First-principles data

clean Ni(111), ordered monolayer of the phosphonic acid C10H6F17O3P (R-PO(OH)2 → RPO3H* + ½ H2, R = 1H,1H,2H,2H-perfluorodecyl), 3.21 molecules per nm², 1 per cell
functional: r2SCAN+rVV10 on rev-vdW-DF2 geometries
remark: not checked against measurements; uncertain by about 0.2 μB
change in spin moment of the ferromagnetic slab upon adsorption: 0.2 μB per molecule

extra In atom at an interstitial site near the amorphous Al2O3/amorphous InGa3Zn2O8 interface, 1.7 Å into the amorphous InGa3Zn2O8 from interface 1, bonded to 5 O at charge +3, bonded to 3 O + 1 Zn at charge +1, Fermi level at the VBM of amorphous InGa3Zn2O8, against tetragonal In
functional: r²SCAN
remark: one site in one model; includes a wider rearrangement of the stack; not converged with the cell's size; not checked against measurements
defect formation energy in charge state +3: -5.01 eV
defect formation energy in charge state +1: -0.98 eV

CdS [F-43m], cleavage on the (111) plane, cut between atomic planes 2.54 Å apart, with Cd outermost on one side and S on the other
functional: PBEsol on rescaled r2SCAN geometries
remark: not checked against measurements
maximum traction under rigid separation (estimated at the r2SCAN peak-traction opening): 12.4 GPa

amorphous Si3N4 with 4.3 NH2 and 4.3 NH per nm², band of the symmetric N-H stretch of NH2 bonded to Si (2 modes per cell) at the reacting site before the step N-H* + HfCl4 → N-HfCl3* + HCl, 1.2 nm² cell
functional: rev-vdW-DF2
remark: such values missed their lab check in r2SCAN+rVV10; one small patch, and a learned potential made the glass
harmonic band position averaged over modes with intensities as weights: 3384 cm^-1

the aqueous cleavage of the Si-O bond of Si(OH)3-OGe(OH)3 (a cluster model of SiGe's oxide) by HF2⁻ with NH4⁺, 3 further explicit waters, etchant at 1 mol/L, its parts already together, associative path
functional: ωB97M-V/SMD//B3LYP-D4
remark: this method missed its lab check
complexation free energy at 25 °C (reactant complex minus separated reactants): -0.7 kJ/mol
ΔG_TS1 relative to the sum of the isolated reactants (Si–F bond making, T = 25 °C): 42.4 kJ/mol
Gibbs energy change from the separated reactants to the first intermediate (adduct) at 25 °C: 23.0 kJ/mol
Gibbs free energy of the second intermediate (adduct) relative to the separated reactants at 25 °C: 32.1 kJ/mol
G(product complex) − G(separated reactants) at 25 °C: -0.2 kJ/mol

amorphous In-Ga-Zn oxide (In:Ga:Zn = 1:2:1), O atom (bonded to 1 In and 2 Ga at 1.82 to 2.20 Å), defect-free, quenched sample 6
functional: HSE06 on r2SCAN geometries
remark: such values missed their lab check; a learned potential made the glass
¹⁷O quadrupolar coupling constant C_Q: 4.15 MHz

amorphous Ga-Zn mixed oxide with a molar Ga-to-Zn ratio of 1:2, Zn atom (bonded to 4 O; to 5 O without the defect; 2.38 Å from the defect) at an O vacancy (charge 0; the missing O was bonded to 1 Ga and 3 Zn; nearest metals Zn at 1.4 Å, Ga at 1.7 Å, Zn at 1.9 Å, Zn at 2.4 Å and Zn at 3.4 Å)
functional: HSE06 on r2SCAN geometries
remark: such values missed their lab check; a learned potential made the glass
QCC C_Q for Zn-67: -27.7 MHz

α-cristobalite SiO2(101) with 4.9 single silanols per nm², N atom (in C2H7Cl2HfN2; bonded to H, N and Hf) of the adsorbed product of the step O-HfCl3* + Me2NNH2 → O-HfCl2(NHNMe2)* + HCl (earlier: HfCl4 binds at O-H and loses Cl as HCl), coverage 0.61 per nm²
functional: r2SCAN on r2SCAN+rVV10 geometries
remark: the product may have lower forms
Bader effective charge of nitrogen in the ground state: -0.91 e
Bader charge of N with the core hole (hole charge included): -0.89 e
Bader electrons gained by the adsorbate upon core-hole creation (overestimates the charge transfer): 0.13

Mo(Ca) Σ3 (112)/[1-10] symmetric tilt grain boundary, bcc Mo host with Ca at the boundary, one solute atom per 0.73 nm²
functional: r²SCAN
remark: not checked against measurements
segregation energy to the free surface, referenced to a substitutional solute in bulk Mo, most favourable site on either fracture surface (negative favours segregation): -4.17 eV

the reaction Rh(MeCp)(chd)* → Rh(cyclo[CH2CHCHCHCHCH])(MeCp)* + H* on Rh(111) precovered with 10.2 H per nm², 1.57 nm² cell, chd: 1,3-cyclohexadiene
functional: RPBE//rev-vdW-DF2
remark: any barrier to entering the layer is left out
transition-state energy relative to the gas-phase reactant: 1.32 eV

wurtzite AlN [P63mc], Zr on Al's site next to a vacancy of Al, charge +1, spin 3/2, about Cs symmetry, nucleus: N with 3 Al at 1.87 to 1.89 Å, with the most spin, mean of 2 alike
functional: DD-PBE0 on HSE06 geometries
remark: the ground state is unsure
isotropic part of the nitrogen-14 hyperfine tensor: 9.24 MHz
¹⁴N dipolar HFCC A_dip (A∥ = A_iso + 2A_dip): 12.5 MHz
¹⁴N NQCC: 5.59 MHz
atomic spin population (Voronoi partitioning): 0.837 electrons

InGaZnO4 (amorphous, quench rate = 270 K/ps), O atom (neighbours Ga at 1.85 Å (which has 4 O), Ga at 1.90 Å (4 O), Ga at 1.98 Å (5 O)), defect-free, quenched sample 6, 1 eV broadening, energy scale calibrated to ZnO's measured peak
functional: r2SCAN with a full core hole
remark: not checked against measurements; a learned potential made the glass
O K-edge XAS peak cross-section (1st of 4 peaks): 1.24 Mb
O K-edge XAS intensity at the top of peak 2 of 4 (as a cross section): 1.12 Mb
O K-edge NEXAFS cross section at the 3rd of 4 maxima: 0.86 Mb
σ_abs at the 4th of 4 O K-edge maxima: 0.38 Mb

amorphous In-Ga-Zn oxide (In:Ga:Zn = 4:1:1), O atom (bonded to 3 In and 1 Zn; 3.55 Å from the defect) at an O vacancy (charge +2; the missing O was bonded to 2 In and 1 Ga; nearest metals In at 2.0 Å, Ga at 2.1 Å, In at 2.7 Å, Zn at 3.1 Å and Ga at 3.1 Å)
functional: LAK on r2SCAN geometries
remark: such values missed their lab check; a learned potential made the glass
¹⁷O quadrupolar coupling constant C_Q: -2.86 MHz

glassy SnO2, reaction Sn-O + NH3 → Sn-NH2 + H-O of one molecule with one Sn-O bond, at one 2.01 Å bond picked for a low transition state, with the attacked Sn bonded to 6 O, and the leaving O to 3 Sn at angles of 132° and 138° to the bond, at the transition state
functional: r2SCAN+rVV10
remark: a learned potential made the glass; other bonds change too; the attacked bond doesn't fully break
magnitude of the imaginary frequency with all other glass atoms fixed: 463 cm^-1
Sn···O separation of the attacked centre and the leaving atom: 2.02 angstrom
Sn(attacked)–N(molecule) distance: 2.91 angstrom
distance of the transferred hydrogen atom from the molecule's nitrogen atom: 1.42 angstrom
separation between the departing oxygen and the hydrogen being transferred: 1.11 angstrom

glassy La2Si2O7, one triplet O2 molecule, at one cell's bottleneck, centred 1.75 Å from the nearest atom of the undisturbed glass, closest contact O to O 2.45 Å
functional: transition-state theory on r2SCAN+rVV10
remark: not checked against measurements; a learned potential made the glass; bonds of the glass change; the search can miss sites where the gas takes an electron or reacts; the barrier is only a lower bound for its path; a lower path may be missing; uncertain by an order of magnitude or more; a real film may be far more permeable
log₁₀[P/(mol m⁻¹ s⁻¹ Pa⁻¹)] (that cell, dilute gas, 25 °C): -41.7
log₁₀[P/(mol m⁻¹ s⁻¹ Pa⁻¹)] (that cell, dilute gas, 200 °C): -31.9
log₁₀[P/(mol m⁻¹ s⁻¹ Pa⁻¹)] (that cell, dilute gas, 400 °C): -26.9
log₁₀[P/(mol m⁻¹ s⁻¹ Pa⁻¹)] (that cell, dilute gas, 900 °C): -21.7

α-Ga2O3 [R-3c], La on Ga's site, neutral, La relaxed off the site
functional: GGA-PBEsol
length of each of the 3 shortest La–O contacts, counting neighbors of La and of its unrelaxed position: 2.19 angstrom
spring constant for stretching between lanthanum and each of the 3 closest oxygen atoms adjacent to it or to its initial position: 11.0 eV/Å²
d(La–O) for the 4th–6th nearest O atoms among those neighbouring La or its original site: 2.52 angstrom
La–O bond-stretching force constant (4th to 6th closest O atoms among the neighbours of La and of its original site): 2.0 eV/Å²

gaseous Mo((CH3)3CNH)F4
functional: ωB97X-D3(BJ)
dipole moment: 4.12 D

layered hexagonal phase of AlN containing calcium at 8.33% and hafnium at 8.33% of the cation sites, constrained to stay flat, clamped to the wurtzite phase's (0001) plane at +3% biaxial strain, one quasi-random Al40Ca4Hf4N48 cell
functional: HSE06 on r2SCAN+rVV10 geometries
remark: not checked against measurements
valence band maximum relative to that of the wurtzite film, aligned at the anions: 0.73 eV
energy of the lowest unoccupied state measured from the wurtzite film's, with the anions as the common reference: -0.01 eV

amorphous In-Zn mixed oxide with a molar In-to-Zn ratio of 2:1, In atom (bonded to 5 O; 3.70 Å from the defect) at interstitial H (charge -1; as H on metal; nearest metals In at 1.8 Å, In at 2.0 Å, Zn at 2.9 Å, Zn at 3.1 Å and In at 3.4 Å)
functional: r²SCAN
remark: such values missed their lab check, which had only other elements; a learned potential made the glass; usually not the lowest form at this charge
¹¹⁵In NMR quadrupolar coupling parameter C_Q: -300 MHz
ηQ: 0.68

Ge(111), H-capped at every top Ge atom, with Br in place of 4.8 H per nm², removal of one surface atom as GeBr(g), 1.25 nm² cell
functional: HSE06//r2SCAN+rVV10
remark: not checked against measurements; an upper bound
energy required for removal at the least strongly held site found, any ligands being taken from the surface: 4.59 eV

M-phase (P21/c) Hf0.5Zr0.5O2 (-111) film with 6 layers of metal ions and vacuum on both sides, Hf and Zr in alternate planes, with 2 H2O taken up on each face, doped with 1 Si for Hf per 44 Å² cell, dopants in the second cation layer at the face with the higher vacuum level before doping
functional: LDA on r2SCAN+rVV10 geometries
remark: the same calculation in r2SCAN+rVV10 missed its lab check
seg. energy vs. mid-slab position (negative = favourable): -0.463 eV per Si

A-lanthanum(III) oxide, point defect Mn_La, charge 0, spin 2, about C1 symmetry, nucleus: La with 7 O at 2.36 to 2.75 Å, 4.03 Å from the atom with the most spin, mean of 2 alike
functional: DD-PBE0 on HSE06 geometries
atomic spin population (Voronoi partitioning): 0.003 electrons

glassy GeO2, reaction Ge-O + NH3 → Ge-NH2 + H-O of one molecule with one Ge-O bond, at one 1.76 Å bond picked as typical, with the attacked Ge bonded to O at 1.76, O at 1.76, O at 1.76 and O at 1.77 Å, and the leaving O to 2 Ge at an angle of 126° to the bond
functional: PBE0-D3(BJ) on r2SCAN+rVV10 geometries
remark: a learned potential made the glass
calculated Γ-point band gap of the cell before the molecule is introduced: 6.01 eV
calculated band gap Eg of the simulation cell (Γ point, pre-reactive complex): 5.51 eV
calculated Γ-point electronic gap of the cell in the reaction's final state: 5.54 eV

bixbyite indium sesquioxide, nearest-neighbor N_O–Vac_In pair, charge +1, spin 1/2, on the In site with 6 O at a mean 2.19 Å, about C1 symmetry, nucleus: In with 6 O at 2.12 to 2.30 Å, 3.04 Å from the atom with the most spin
functional: PBEsol on HSE06 geometries
remark: this charge is never the stable one
CQ(¹¹⁵In): 192 MHz
atomic spin population (Voronoi partitioning): 0.009 electrons

Si0.5Ge0.5(100)-2×1 with 1 ML of H (one on every dimer atom), C atom (in C5H9O2; bonded to 3 H and C; one of 2 alike) of reacted acetylacetone (enol) (turned into C5H9O2 (with H from the slab, on Si)), coverage 0.82 per nm²
functional: r2SCAN ΔSCF on r2SCAN+rVV10 geometries
remark: not checked against measurements; one random arrangement of the alloy; other products may be lower
C 1s binding energy shift referenced to gas-phase 2,4-pentanedione (C bonded to 3 H and C), mean over 2 such atoms: -1.81 eV
initial-state part of the C 1s shift (relative to C bonded to 3 H and C in gaseous Hacac, a mean over 2 such atoms): -0.28 eV
final-state (screening) part of the C 1s shift (relative to C bonded to 3 H and C in gaseous Hacac, a mean over 2 such atoms): -1.53 eV

niobium trialuminide [I4/mmm, No. 139], W impurity, rich limits set by the pure elements or spontaneous vacancies, ignoring other compounds
functional: RPBE on r2SCAN geometries
remark: the same calculation in r2SCAN missed its lab check; this route is in doubt
activation energy for Al-vacancy-mediated diffusion at equilibrium under Nb-rich conditions, referenced to the most stable site: 2.66 eV
equilibrium Ea for Al-vacancy-assisted diffusion from the ground-state site, Al-rich: 5.45 eV

amorphous Ga-Zn oxide (Ga:Zn = 1:1), Zn atom (bonded to 4 O; 2.53 Å from the defect) (the lower in coupling of 2 such) at an O vacancy holding two H (charge +2; as one H on metal and a hydroxyl; the missing O was bonded to 1 Ga and 2 Zn; nearest metals Ga at 1.7 Å, Zn at 2.1 Å, Zn at 2.1 Å, Zn at 2.9 Å and Zn at 3.8 Å)
functional: LAK on r2SCAN geometries
remark: such values missed their lab check; a learned potential made the glass
QCC C_Q for Zn-67: -29.3 MHz

InGaZnO4 (space group R3m) with 1.56% Se substitution on the O sublattice (7.7×10²⁰ cm⁻³), crystal with Ga and Zn in separate layers, periodic array of neutral dopants, site beside 1 Ga and 3 Zn, at the undoped r2SCAN lattice, a competing form, moved to the site beside 1 Zn and 3 In, site symmetry 3m
functional: r²SCAN
remark: not checked against measurements
energy relative to the preferred configuration with 3m site symmetry: 0.27 eV
mean nearest-neighbour distance of selenium: 2.450 angstrom
minimum nearest-neighbour distance of Se: 2.246 angstrom
largest first-shell Se–neighbor separation: 2.518 angstrom
distance of Se from the ideal lattice position: 0.26 angstrom

clean Ti(0001), C atom (in C6H12NSi2; bonded to 3 H and Si; C-Si 1.87 Å; one of 2 alike) of reacted SiMe3(NHSiMe3) (split into C6H12NSi2 (on Ti) and 7 × H (on Ti)), coverage 0.84 per nm²
functional: RPBE ΔSCF on r2SCAN+rVV10 geometries
remark: not checked against measurements; other products may be lower; the hole is probably overscreened in this small cell; a charge-transfer final state, so the main line may lie higher
core-level C 1s binding-energy shift (relative to C bonded to 3 H and Si in gaseous SiMe3(NHSiMe3), after adding the adsorbate-free surface's work function): -0.77 eV

vacant oxygen site near the boundary between amorphous SiO2 and the (010) face of β-phase Ga2O3, 2.4 Å into the β-Ga2O3 from interface 1, at a site bonded to 4 Ga
functional: HISS
remark: one site in one model; a metastable level in HSE06; the same calculation in HSE06 missed its lab check
ε(+2/+1) above the β-Ga2O3 valence band maximum: 4.43 eV
ε(+1/0) above the β-Ga2O3 valence band maximum: 3.65 eV

NiCl2(ads) → NiCl(ads) + Cl(ads) on NiSi2(111) (Si termination, H precoverage 7.8 nm⁻²), 1.15 nm² cell
functional: harmonic transition-state theory on optB88-vdW//rev-vdW-DF2
remark: the same calculation in rev-vdW-DF2 missed its lab check on clean surfaces' barriers; the layer rearranges into a higher form than its reference, and a lower one may exist
log10 γ (reaction probability per gas-phase collision with the surface, no blocking by the layer, 300 °C): 0.0

a free-standing (110) film of 6 cation layers cut from rutile (P42/mnm) TiO2, 2×1 cell, bare, doped with 1 Zr for Ti per 38 Å² cell, dopants in the middle layers
functional: r2SCAN+rVV10
remark: not checked against measurements
average effective coordination number (ECN) of zirconium atoms: 5.9
average nearest-neighbor bond length of Zr: 2.055 angstrom
mean Zr Bader charge: 2.67 e
average change in the vectors between bonded atoms far from any dopant: 0.01 angstrom